{"compound": "wurtzite gallium nitride", "system": "iron–germanium complex (Fe_Ga–Ge_Ga), spin state with total moment 5 μB for defect charge +1 and 4 μB for defect charge 0", "method": "r2SCAN + one-dimensional multiphonon theory with HSE06 coupling", "remark": "other routes probably dominate; such values missed their lab check badly, and real capture can be far faster", "direct non-radiative multiphonon capture cross-section for electrons at 300 K, defect initially in charge state +1 [cm²]": 9.1e-16, "hole capture cross section by direct multiphonon emission at 300 K for the defect in charge state 0 [cm²]": 2.7e-24}
{"compound": "beta-silicon nitride", "system": "aluminum–silicon complex (Al_Si–Si_N), N site type: 3 × Si at mean 1.73 Å, spin polarization 1 μB at q = +3 and 0 μB at q = +2, metastable minimum used for q = +2", "method": "HSE06 + one-dimensional multiphonon theory", "remark": "one charge is never the lowest (negative U); the repulsion is overstated; such values missed their lab check badly, and real capture can be far faster", "hole capture cross section by direct multiphonon emission at 300 K for the defect in charge state +2 [cm²]": 1.9e-23, "hole capture cross section by direct multiphonon emission at 450 K for the defect in charge state +2 [cm²]": 2.3e-22, "hole trapping coefficient at 300 K via direct multiphonon emission, trap charge state +2 prior to capture [cm³/s]": 2.2e-16, "local Arrhenius activation energy of the cross-section for capturing a hole at charge +2, near 300 K [eV]": 0.17}
{"compound": "bixbyite indium oxide", "space_group": "Ia-3", "system": "titanium–vacancy complex (Ti_In–v_In), In sites: CN = 6 to O, d_avg = 2.18 Å, and CN = 6 to O, d_avg = 2.19 Å, M = 2 μB (q = +2), 1 μB (q = +1)", "method": "r2SCAN + one-dimensional multiphonon theory with HSE06 coupling", "remark": "the same atoms are lower as another defect; one charge would lose its carrier to a band; from an extrapolated curve; other routes probably dominate; such values missed their lab check badly, and real capture can be far faster", "direct non-radiative multiphonon capture cross-section for electrons at 300 K, defect initially in charge state +2 [cm²]": 1.8e-17}
{"compound": "monoclinic hafnium oxide", "system": "magnesium–titanium complex (Mg_Hf–Ti_Hf), spin state with total moment 1 μB for defect charge -1 and 0 μB for defect charge -2", "method": "DD-r2SCAN + one-dimensional multiphonon theory with HSE06 coupling", "remark": "one charge is never the lowest (negative U); the host also self-traps holes; from an extrapolated curve; near or past the s-wave limit, so it only shows fast capture; such values missed their lab check badly, and real capture can be far faster", "hole capture cross section by direct multiphonon emission at 300 K for the defect in charge state -2 [cm²]": 2.4e-12}
{"compound": "wurtzite AlN", "space_group": "P63mc", "system": "As on Al's site, net spin 0 μB at charge 0 and 1 μB at charge -1", "method": "HISS + one-dimensional multiphonon theory with HSE06 coupling", "remark": "one charge is never the lowest (negative U); the carrier changes its orbital on the way; from an extrapolated curve; depends on where the coupling is taken; such values missed their lab check badly, and real capture can be far faster", "direct non-radiative multiphonon capture cross-section for electrons at 300 K, defect initially in charge state 0 [cm²]": 5.7e-15}
{"compound": "monoclinic gallium oxide", "system": "aluminum–vacancy complex (Al_Ga–v_O), mean bond lengths 1.91 Å to the 3 Ga neighbours of the O site and 2.00 Å to the 6 O neighbours of the Ga site, net magnetization 1 μB at charge +1 and 0 μB at charge 0, metastable configuration of charge 0", "method": "HSE06 + one-dimensional multiphonon theory", "remark": "one charge is never the lowest (negative U); the pair isn't bound at some charges; near or past the s-wave limit, so it only shows fast capture; such values missed their lab check badly, and real capture can be far faster", "direct non-radiative multiphonon capture cross-section for electrons at 300 K, defect initially in charge state +1 [cm²]": 3.4e-12, "direct non-radiative multiphonon capture cross-section for electrons at 150 K, defect initially in charge state +1 [cm²]": 6.8e-12, "direct non-radiative multiphonon capture cross-section for electrons at 450 K, defect initially in charge state +1 [cm²]": 2.2e-12, "Cn (300 K, direct multiphonon capture, defect charge q = +1 before capture) [cm³/s]": 7.6e-05, "activation energy of the electron capture cross-section near 300 K, charge state +1 [eV]": -0.03}
{"compound": "monoclinic zirconia", "system": "substitutional nitrogen on the oxygen site (N_O), O site type: 3 × Zr at mean 2.09 Å, spin polarization 1 μB at q = +2 and 0 μB at q = +1, metastable minimum used for q = +1", "method": "r2SCAN + one-dimensional multiphonon theory with HSE06 coupling", "remark": "it has rearranged away from the named sites; one charge is never the lowest (negative U); the host also self-traps holes; such values missed their lab check badly, and real capture can be far faster", "hole capture cross section by direct multiphonon emission at 300 K for the defect in charge state +1 [cm²]": 9.8e-20}
{"compound": "4H-silicon carbide", "space_group": "P63mc", "system": "carbon–fluorine complex (C_Si–F_C), h site of Si, k site of C, net magnetization 0 μB in the +3 charge state and 1 μB in the +2 charge state, +3 charge state in a metastable structure", "method": "HSE06 + one-dimensional multiphonon theory", "remark": "the repulsion is overstated; such values missed their lab check badly, and real capture can be far faster", "hole capture cross section by direct multiphonon emission at 300 K for the defect in charge state +2 [cm²]": 5.2e-22, "hole capture cross section by direct multiphonon emission at 150 K for the defect in charge state +2 [cm²]": 1.8e-23, "hole capture cross section by direct multiphonon emission at 450 K for the defect in charge state +2 [cm²]": 3e-21, "hole trapping coefficient at 300 K via direct multiphonon emission, trap charge state +2 prior to capture [cm³/s]": 4.8e-15, "local Arrhenius activation energy of the cross-section for capturing a hole at charge +2, near 300 K [eV]": 0.12}
{"compound": "α-quartz silica", "system": "substitutional technetium on the silicon site (Tc_Si), spin state with total moment 3 μB for defect charge 0 and 4 μB for defect charge -1", "method": "r2SCAN + one-dimensional multiphonon theory with HSE06 coupling", "remark": "other routes probably dominate; depends on where the coupling is taken; such values missed their lab check badly, and real capture can be far faster", "direct non-radiative multiphonon capture cross-section for electrons at 300 K, defect initially in charge state 0 [cm²]": 5.4e-19}
{"compound": "InGaZnO4", "space_group": "P2/m", "system": "N on O's site next to Zn on Ga's site, with its cations ordered, on the O site with 2 Ga + 2 Zn neighbours at a mean 2.03 Å, net spin 1 μB at charge -1 and 0 μB at charge -2", "method": "DD-r2SCAN + one-dimensional multiphonon theory with HSE06 coupling", "remark": "the pair isn't bound at some charges; such values missed their lab check badly, and real capture can be far faster", "direct non-radiative multiphonon capture cross-section for electrons at 300 K, defect initially in charge state -1 [cm²]": 6.4e-18}
{"compound": "alpha-alumina", "system": "silver interstitial (Ag_i), M_tot = 1 μ_B at q = 0, M_tot = 0 μ_B at q = -1, metastable state at q = 0", "method": "r2SCAN + one-dimensional multiphonon theory with HSE06 coupling", "remark": "one charge is never the lowest (negative U); one vibration describes it poorly; near or past the s-wave limit, so it only shows fast capture; such values missed their lab check badly, and real capture can be far faster", "direct non-radiative multiphonon capture cross-section for electrons at 300 K, defect initially in charge state 0 [cm²]": 3.5e-13}
{"compound": "diamond cubic silicon", "system": "germanium–copper complex (Ge_Si–Cu_i), spin state with total moment 0 μB for defect charge +1 and 1 μB for defect charge 0", "method": "DD-r2SCAN + one-dimensional multiphonon theory with HSE06 coupling", "remark": "from an extrapolated curve; other routes probably dominate; such values missed their lab check badly, and real capture can be far faster", "direct non-radiative multiphonon capture cross-section for electrons at 300 K, defect initially in charge state +1 [cm²]": 6.6e-17}
{"compound": "cubic gallium phosphide", "system": "substitutional arsenic on the gallium site (As_Ga), spin state with total moment 0 μB for defect charge 0 and 1 μB for defect charge -1", "method": "r2SCAN + one-dimensional multiphonon theory with HSE06 coupling", "remark": "the carrier changes its orbital on the way; from an extrapolated curve; such values missed their lab check badly, and real capture can be far faster", "direct non-radiative multiphonon capture cross-section for electrons at 300 K, defect initially in charge state 0 [cm²]": 1.7e-16}
{"compound": "cubic Y2O3", "space_group": "Ia-3", "system": "Cu on Y's site, on the Y site with 6 O neighbours at a mean 2.28 Å, net spin 1 μB at charge -1 and 0 μB at charge -2", "method": "r2SCAN + one-dimensional multiphonon theory with HSE06 coupling", "remark": "it has rearranged away from the named sites; depends on where the coupling is taken; such values missed their lab check badly, and real capture can be far faster", "direct non-radiative multiphonon capture cross-section for electrons at 300 K, defect initially in charge state -1 [cm²]": 5.2e-17}
{"compound": "zinc-blende boron nitride", "system": "boron self-interstitial (B_i), spin state with total moment 1 μB for defect charge 0 and 0 μB for defect charge -1", "method": "r2SCAN + one-dimensional multiphonon theory with HSE06 coupling", "remark": "such values missed their lab check badly, and real capture can be far faster", "direct non-radiative multiphonon capture cross-section for electrons at 300 K, defect initially in charge state 0 [cm²]": 3e-18}